Formula & Space group & Functional & DOS within ~0.4 eV of E_F [states/eV per atom] \\
\hline
SnMoSSe3 & Cm & PBE+D3(BJ) & 0.434 \\